Task: estimate the r²SCAN result for AgPt6Ta [#123].
Answer: optical reflectivity R at 450 nm 66 %, optical reflectivity R at 550 nm 67 %, optical reflectivity R at 633 nm 62 % and optical reflectivity R at 650 nm 61 %